Q: What does PBEsol give for PbZn$_5$S$_6$ in P3m1?
A: The average volume per atom is 21.1 Å3/atom.

Q: What does PET-MAD-S 1.6 (machine-learned potential) give for InAl7N8 in P4/mmm (+2% biaxial strain in the (001) plane)?
A: The average volume per atom is 9.2 Å3/atom.

Task: estimate the Stillinger-Weber (force field) result for Cd$_2$ZnS$_3$ in I$\bar{4}$m2 (uniaxial [100] strain of +3%).
Answer: average volume per atom 23.3 Å3/atom

Task: estimate the PBEsol result for HfSnSe4 in P-4m2 (at 1 GPa).
Answer: average volume per atom 23.9 Å3/atom